First-principles data

Formula & Space group & Method & Remark & Highest-frequency Γ mode without LO–TO splitting [cm⁻¹] & experiment \\
\hline
Sc$_2$YN$_3$ & #71 & PET-MAD-S 1.6 (machine-learned potential) & without LO-TO splitting & 542 & - \\
MnRuO$_4$ & #65 & MACE-MPA-0 (machine-learned potential) & without LO-TO splitting & 538 & - \\
ordered ThSi$_{0.5}$Ge$_{0.5}$ & #26 & PET-MAD-S 1.6 (machine-learned potential) & without LO-TO splitting & 282 & - \\
MnCrTe$_2$ & #123 & PET-OMat-S (machine-learned potential) & without LO-TO splitting & 163 & - \\
ordered W$_{0.5}$Mo$_{0.5}$S$_{1.75}$Se$_{0.25}$ & #6 & PET-OMAD-S+D3(BJ) (machine-learned potential) & without LO-TO splitting & 449 & - \\
ordered InSe$_{0.5}$S$_{0.5}$ & #12 & PBE+D3(BJ) & without LO-TO splitting & 265 & - \\
BiNbLi$_2$O$_6$ & #148 & DFT-PBEsol & without LO-TO splitting & 747 & - \\
Al$_2$CuAg & #8 & PET-OMAD-S (machine-learned potential) & without LO-TO splitting & 329 & - \\
Ru3Rh4 & C2/m & PET-OMAD-S (machine-learned potential) & without LO-TO splitting & 226 & - \\
ordered CeP$_{0.5}$As$_{0.5}$ & #166 & MACE-MPA-0 (machine-learned potential) & without LO-TO splitting & 232 & - \\
Ni$_2$PtFe & #47 & PET-OMat-S (machine-learned potential) & without LO-TO splitting & 244 & - \\
YNbO4 & P21 & DFT-PBE & without LO-TO splitting & 734 & YNbO4 (M fergusonite (monoclinic), C2/c): highest zone-centre phonon 815 cm⁻¹ (powder, Raman-active modes only, Raman spectroscopy) \\
Ni$_2$Pt$_3$Co & #123 & DFT-PBEsol & without LO-TO splitting & 252 & - \\
VTiHfN$_3$ & #44 & PET-OMat-S (machine-learned potential) & without LO-TO splitting & 602 & - \\
PdIrGe & #129 & PET-MAD-S 1.6 (machine-learned potential) & without LO-TO splitting & 297 & - \\
PtGeO3 & Cc & DFT-PBEsol & without LO-TO splitting & 680 & - \\